Calculated properties

An O atom (bonded to C and Si, and to 2 Hf of the surface) of intact adsorbed Si(OEt)4 on clean monoclinic HfO<sub>2</sub>(001) surface (θ = 0.95 nm⁻²) was studied in HSE06 ΔSCF on r²SCAN+rVV10 geometries (remark: its lab check passed, but had no case like this; the surface is metastable, as it has a lower form; partly dissociated, with a bond stretched by over 18%; at best metastable, as a reacted form is lower), where its O 1s binding energy (referenced to the vacuum level of the adsorbate-free surface, calibrated to one measured line) equals 537.61 eV and its O 1s core-level shift with respect to the substrate line equals 1.57 eV.

A surface O atom (bonded to 2 Ti, and to Ga of the adsorbate; level with the adsorbate-free surface's top heavy atom) beside intact adsorbed GaMe3 on pristine anatase TiO<sub>2</sub>(101) (θ = 0.86 nm⁻²) was studied in HSE06 ΔSCF on r²SCAN+rVV10 geometries (remark: its lab check passed, but had no case like this), where its O 1s binding energy (referenced to the vacuum level of the adsorbate-free surface, calibrated to one measured line) equals 535.75 eV and its O 1s core-level shift with respect to the substrate line equals 0.11 eV.

Within PBEsol ΔSCF on r²SCAN+rVV10 geometries, a surface O atom (bonded to H and Si, and to Al of the adsorbate; donating an H bond to O; level with the adsorbate-free surface's top heavy atom) beside the adsorbed product of the step O-H* + AlMe3 → O-AlMe2* + CH4 on α-quartz SiO<sub>2</sub>(10-10) with 7.6 vicinal OH/nm² (θ = 0.76 nm⁻²) (remark: its lab check passed, but had no case like this; the product may have lower forms) is found to have an O 1s binding energy (referenced to the vacuum level of the adsorbate-free surface, calibrated to one measured line) of 539.15 eV and an O 1s core-level shift with respect to the substrate line of 1.07 eV.

An O atom (bonded to C and Si, and to Zr of the surface; one of 3 alike) of intact adsorbed Si(OEt)4 on hydroxylated monoclinic ZrO2(-111), with 4.5 bridging OH per nm² (coverage 0.75 per nm²) was studied in r²SCAN ΔSCF on r²SCAN+rVV10 geometries (remark: its lab check passed, but had no case like this; a bond of the surface opens), where its O 1s binding energy (referenced to the vacuum level of the adsorbate-free surface, calibrated to one measured line) equals 537.14 eV, its O 1s core-level shift with respect to the substrate line equals 2.48 eV, its initial-state O 1s chemical shift referenced to the substrate signal equals 1.46 eV and its ΔBE_final(O 1s) vs. substrate peak equals 1.02 eV.

An O atom (in C5H7O; bonded to C, and to 3 Ti of the surface) of reacted acetylacetone (enol) (split into C5H7O (on Ti), O (on Ti) and H (on Ti)) on bare Ti(0001) surface (θ = 0.84 nm⁻²) was studied in PBEsol ΔSCF on r²SCAN+rVV10 geometries (remark: its lab check passed, but had no case like this; other products may be lower), where its O 1s BE (vs. E<sub>F</sub>, one-point calibration to experiment) equals 531.81 eV.

Within HSE06 ΔSCF on r²SCAN+rVV10 geometries, a surface O atom (bonded to H and 2 La, and to Al of the adsorbate; donating an H bond to O; 0.1 Å above the adsorbate-free surface's top heavy atom) beside the adsorbed product of the step O-AlMe2* + H2O → O-AlMe(OH)* + CH4 (earlier: AlMe3 monomer binds at O-H and loses Me as CH4) on hydroxylated (0001) surface of hexagonal La<sub>2</sub>O<sub>3</sub> with 10.0 OH groups per nm² (θ = 0.83 nm⁻²) (remark: its lab check passed, but had no case like this; one of several forms of this termination; the surface is metastable, as it has a lower form; the product may have lower forms; a little less sure, as it converged slowly) is found to have an O 1s binding energy (referenced to the vacuum level of the adsorbate-free surface, calibrated to one measured line) of 535.23 eV.

Within PBEsol ΔSCF on r²SCAN+rVV10 geometries, a surface O atom (bonded to Al, and to Si of the adsorbate; level with the adsorbate-free surface's top heavy atom) beside the adsorbed product of the step O-H* + Si2Cl6 → O-Si(SiCl3)Cl2* + HCl (SiCl3 = trichlorosilyl) on non-crystalline Al<sub>2</sub>O<sub>3</sub> carrying 7.2 OH per nm² of surface (θ = 0.90 nm⁻²) (remark: its lab check passed, but had no case like this; one small patch, and a learned potential made the glass; the surface is metastable, as it has a lower form; the product may have lower forms) is found to have an O 1s binding energy (referenced to the vacuum level of the adsorbate-free surface, calibrated to one measured line) of 536.20 eV and an O 1s core-level shift with respect to the substrate line of 0.16 eV.

Within HSE06 ΔSCF on r²SCAN+rVV10 geometries, an O atom (in C9H21O3Ti; bonded to C and Ti; accepting an H bond from O; one of 3 alike) of the adsorbed product of the step O-H* + Ti(OiPr)4 → O-Ti(OiPr)3* + iPrOH on hydroxylated β-Ga<sub>2</sub>O<sub>3</sub>(010) (5.8 terminal OH/nm², 5.8 bridging OH/nm²) (θ = 0.73 nm⁻²) (remark: its lab check passed, but had no case like this; the product may have lower forms) is found to have an O 1s binding energy (referenced to the vacuum level of the adsorbate-free surface, calibrated to one measured line) of 536.44 eV and an O 1s core-level shift with respect to the substrate line of 0.68 eV.

A surface O atom (bonded to Mo of the adsorbate; 3.4 Å above the adsorbate-free surface's top heavy atom) beside reacted MoF6 (split into F5MoO (with O from the slab, on In) and F (on In)) on bare (111) surface of cubic bixbyite In<sub>2</sub>O<sub>3</sub> (θ = 0.56 nm⁻²) was studied in HSE06 ΔSCF on r²SCAN+rVV10 geometries (remark: its lab check passed, but had no case like this; other products may be lower; less sure, as electrons probably drifted into a level that the hole pulls down), where its O 1s binding energy (referenced to the vacuum level of the adsorbate-free surface, calibrated to one measured line) equals 537.79 eV and its O 1s core-level shift with respect to the substrate line equals 2.89 eV.

Within PBEsol ΔSCF on r²SCAN+rVV10 geometries, an O atom (in C3HCoNO4; bonded to N, and to Si of the surface) of reacted Co(CO)3(NO) (turned into C3HCoNO4 (with H from the slab, on Si)) on Si(100)-2×1 surface saturated with H–Si–Si–OH dimers, all oriented the same way within a row (θ = 0.85 nm⁻²) (remark: its lab check passed, but had no case like this; the surface is metastable, as it has a lower form; other products may be lower; less sure, as electrons probably drifted into a level that the hole pulls down) is found to have an O 1s binding energy (referenced to the vacuum level of the adsorbate-free surface, calibrated to one measured line) of 536.55 eV.

Within r²SCAN ΔSCF on r²SCAN+rVV10 geometries, an O atom (bonded to H and C) of intact adsorbed HCOOH on bare Cu(100) surface (θ = 0.99 nm⁻²) is found to have an O 1s BE (vs. E<sub>F</sub>, one-point calibration to experiment) of 533.75 eV.

Within HSE06 ΔSCF on r²SCAN+rVV10 geometries, a surface O atom (bonded to H and Zn, and to Ga of the adsorbate; 0.4 Å above the adsorbate-free surface's top heavy atom) beside the adsorbed product of the step O-H* + O-GaMe2* → (O)2GaMe* + CH4 (earlier: GaMe3 binds at O-H and loses Me as CH4) on ZnO(0001) (wurtzite, hydroxylated, 5.6 bridging OH/nm²) (θ = 0.92 nm⁻²) (remark: its lab check passed, but had no case like this; the slab has an unscreened polarization field; the slab's own field lowers the top's lines by roughly 0.2 eV against the substrate's; the product may have lower forms) is found to have an O 1s binding energy (referenced to the vacuum level of the adsorbate-free surface, calibrated to one measured line) of 534.63 eV and an O 1s core-level shift with respect to the substrate line of 1.51 eV.